First-principles data

crystal; symmetry; measured; theory; remark; result
Fe2SrGe2; C2/m; -; r2SCAN; -; formation energy per atom -0.3 eV/atom
gadolinium monotelluride; P-6m2; -; r2SCAN; -; "maximum on-site magnetic moment 7.40 Bohr magnetons; magnetic polarization J 1.52 T; Fermi-level spin polarization magnitude 22 %; magnetic energy difference ΔE = E_other − E_FM (lowest-energy other order) 65.3 meV per magnetic atom"
AlCa2Cl7; C2; -; r2SCAN; -; r2SCAN electronic dielectric constant 2.59
As5N2S8Cl5; P1; -; r2SCAN+D4; -; calculated band gap 1.2 eV
Pd2HgSe3; P-3m1; -; r2SCAN; -; cell volume per atom 21 Å³ per atom
Mo2Y5O12; C2/m; -; r2SCAN+U; the magnetic order is undecided; "maximum on-site magnetic moment 0.23 Bohr magnetons; magnetic polarization J 0.05 T; magnetic energy difference ΔE = E_other − E_FM (lowest-energy other order) 0.0 meV per magnetic atom"
kagome SnCo; -; -; r2SCAN; -; "rigidity modulus 82 GPa; tensile modulus 206 GPa"
Si4BiAs5; Cm; -; r2SCAN+rVV10; -; B_0 26 GPa
Zr2PbBaO6; R3; -; PBE; -; magnetization M 0.0 μB/atom
MnSrO2; P6_3mc; -; r2SCAN; -; "energy gain of the lowest magnetic state found (collinear or noncollinear) over the trial's own order 4.4 meV per magnetic atom; non-collinear energy gain ΔE at fixed cell and atomic positions 7.0 meV per magnetic atom; ∠(S_i, S_j) for the closest spins that are neither parallel nor antiparallel 120 degrees; energy lowering from the most stable collinear to a non-collinear spin structure 4.4 meV per magnetic atom; stabilisation energy of non-coplanar magnetic order with respect to the lowest-energy planar or collinear order 0.0 meV per magnetic atom; E_FM − E_min (minimum over collinear and non-collinear orders) 63 meV per magnetic atom"
ThCr2Si2-type Co2BaAs2; I4/mmm; -; r2SCAN; -; cell volume per atom 20 Å³ per atom
K2GeAs2; Ibam; -; r2SCAN; -; formation energy per atom -0.5 eV/atom
GeAsTe; R3m; -; r2SCAN+D4; -; formation energy per atom 0.0 eV/atom
AgYTe2; P3m1; density = 6.6 g/cm³ (trigonal, CuScS2 type, X-ray); optB86b-vdW; -; D_calc 5.98 g/cm3
AlCaBa; P6_3/mmc; -; r2SCAN; -; cell volume per atom 36 Å³ per atom
Ru2MnO6; P4_2/mnm; -; r2SCAN+U; -; formation energy per atom -1.5 eV/atom